Computed values

With DFT-r2SCAN, we obtain for Ca3Cu2Ga4 (C2/m, No. 12) a Ca 3d contribution to N(E_F) in states per eV per Ca atom of 0.41, a Cu 3d contribution to N(E_F) in states per eV per Cu atom of 0.11, a Ga 4s contribution to N(E_F) in states per eV per Ga atom of 0.038 and a Ga 4p contribution to N(E_F) in states per eV per Ga atom of 0.60.

With DFT-r2SCAN, we obtain for WCr4Pt (F-43m) a density of states at the Fermi level with spin-orbit coupling of 1.07 per eV per atom and a cohesive energy with SOC of 4.27 eV per atom.

Calculations on Zr4SnTe5 (C2/m, No. 12) with r2SCAN+rVV10 yield a computed E_g of 0.00 eV.

With DFT-r2SCAN, we obtain for PdPt2Zn8 (Immm, No. 71) an interband imaginary permittivity ε″ at 3 eV of 9.1 and an interband imaginary permittivity ε″ at 5 eV of 6.6.

With DFT-r2SCAN, we obtain for Nb14RhZn (Cmmm, No. 65) an interband imaginary permittivity ε″ at 0.5 eV of 144, an interband imaginary permittivity ε″ at 0.75 eV of 85, an interband imaginary permittivity ε″ at 1 eV of 58, an interband imaginary permittivity ε″ at 1.25 eV of 41, an interband imaginary permittivity ε″ at 1.5 eV of 35 and an interband imaginary permittivity ε″ at 2 eV of 25.

Calculations on GaSe2 (P-1) with r2SCAN+rVV10 yield a CBM effective mass of 0.53 m_0.

Calculations on Sc4BiSb2Te (P2/m, No. 10) with r2SCAN+rVV10 yield an average partial charge on scandium by Bader partitioning of 1.57 e, an average partial charge on bismuth by Bader partitioning of -1.53 e, an average partial charge on antimony by Bader partitioning of -1.67 e and an average partial charge on tellurium by Bader partitioning of -1.38 e.

Calculations on K2SrSnSe4 (I-42m) with r2SCAN+rVV10 yield a shortest Sn–Se distance of 2.56 Å, a shortest Sr–Se distance of 3.06 Å and a shortest K–Se distance of 3.26 Å.

Calculations on SrY2Ag2Al7 (R-3m) with DFT-r2SCAN yield a shortest Ag–Al distance of 2.73 Å, a closest Al–Al contact distance of 2.74 Å, a shortest Y–Al distance of 3.21 Å and a shortest Sr–Ag distance of 3.24 Å.

With r2SCAN+rVV10, we obtain for Rb6Sn3Cl14 (P3, No. 143) a Bader volume averaged over Rb sites of 28.1 Å³, a Bader volume averaged over Sn sites of 24.3 Å³ and a Bader volume averaged over Cl sites of 36.3 Å³.

With r2SCAN+rVV10, we obtain for K3GaS3 (P21/c) a conduction-band effective mass 17° off the bc-plane normal of 0.38 m_0 and an electron effective mass perpendicular to that direction of 0.35 m_0.

Calculations on MgMnV4O12 (P1, No. 1) with r2SCAN+U yield a net spin moment of 0.28 μ_B/atom.

With DFT-r2SCAN, we obtain for Ni2CuZn9 (P-1, No. 2) an atomic volume of 12.9 Å^3/atom.

Calculations on InGaSeS (P-3m1, No. 164) with r2SCAN+rVV10 yield a Pugh's ductility index (B/G) of 1.73, a longitudinal speed of sound of 3.41 km/s, a transverse acoustic velocity of 1.95 km/s, a v_m of 2.17 km/s, a θ_Debye of 219 K and a minimal lattice thermal conductivity (k_min) of 0.47 W/(m K).

With DFT-r2SCAN, we obtain for Sc4RhPt2Zn (R-3m) a heat of formation of -1.04 eV per atom.

With DFT-r2SCAN, we obtain for DyNi4Au (F-43m) a n(Dy 5d) per atom summed over filled states of 2.6, a centroid of the occupied Dy 5d PDOS (E_F = 0) of -2.78 eV, a n(Ni 3d) per atom summed over filled states of 8.9, a centroid of the occupied Ni 3d PDOS (E_F = 0) of -1.59 eV, a n(Au 5d) per atom summed over filled states of 9.6 and a centroid of the occupied Au 5d PDOS (E_F = 0) of -4.68 eV.

Calculations on K3Tl2InI6 (C2/m, No. 12) with r2SCAN+rVV10 yield an occupied In 5s band centre relative to the VBM of -2.49 eV, a n(In 5p) per atom summed over filled states of 0.9, a n(I 5p) per atom summed over filled states of 5.5 and an occupied I 5p band centre relative to the VBM of -1.67 eV.

With r2SCAN+rVV10, we obtain for C6H13N15O5 (P-1) a heat of formation of -0.19 eV per atom.

With DFT-r2SCAN, we obtain for BaHg2Tl2 (P42/mnm) a heat of formation of -0.39 eV per atom.

With DFT-HSE06, we obtain for CsNbOCl4 (C2, No. 5) a computed E_g of 3.72 eV.

Calculations on Cu4FeSe4 (I-42m, No. 121) with DFT-r2SCAN yield a K_0 of 70 GPa.

Calculations on CsNiRhBr6 (P312, No. 149) with r2SCAN+U+rVV10 yield an electron DOS effective mass of 9.7 m_0, an effective density of states at the conduction band edge at 300 K of 7.6e+20 cm⁻³, a spacing of the two lowest conduction bands in the spin channel of the CBM of 0.02 eV, an exchange splitting between the conduction band minima of the two spin channels of 0.02 eV, a hole effective mass m_p* of 16 m_0 and a m_dh* of 16 m_0.

Calculations on K2Co2F7 (Ama2, No. 40) with r2SCAN+U yield a hole effective mass along c of 12 m_0 and an effective hole mass parallel to a of 46 m_0.

Calculations on Yb3Sn5 (Cmcm) with DFT-r2SCAN yield a density of states at the Fermi level with spin-orbit coupling of 1.09 per eV per atom.